Calculated properties

perovskite-phase BaSnO3, (001) film at +2% biaxial strain, space group P4/mmm
functional: r2SCAN+rVV10
remark: not checked against measurements
effective coordination number (ECN) of tin: 6
maximum Sn displacement from the ideal position: 0.00 Å
maximum O displacement from the ideal position: 0.00 Å